{"compound": "Ag₂PbS₃", "space_group": "Cmc2₁, no. 36", "method": "LDA", "remark": "doubtful: the gap is so narrow that the bands may be crossed or inverted", "computed band gap [eV]": 0.0}
{"compound": "ScInGa₂Se₆", "space_group": "Imm2, no. 44", "method": "HSE06", "computed band gap [eV]": 0.2}
{"compound": "Sr₂Cu₂BiSb", "space_group": "P4̄m2, no. 115", "system": "lattice parameters set to Ca₂Cu₂BiSb values", "method": "HISS+SOC", "computed band gap [eV]": 0.0}
{"compound": "Zr₂PtNi₃In₂", "space_group": "P4̄m2, no. 115", "method": "BLYP", "computed band gap [eV]": 0.0}
{"compound": "Co₂Ag₃Cu₃", "space_group": "Amm2, no. 38", "method": "HSE03", "computed band gap [eV]": 0.0}
{"compound": "LiCuS", "space_group": "Cmcm, no. 63", "method": "r2SCAN", "computed band gap [eV]": 1.4, "experiment": "LiCuS (phase not stated): optical gap 2.0 eV (indirect transition assumed, sputtered film, optical transmission and reflection)"}
{"compound": "Rb₂LiI₃Br₆", "space_group": "C2/m, no. 12", "method": "HSE06", "computed band gap [eV]": 2.9}
{"compound": "C6H8Cl4Hg2N2", "space_group": "P-1", "method": "HSE06+D3(BJ)", "computed band gap [eV]": 4.1}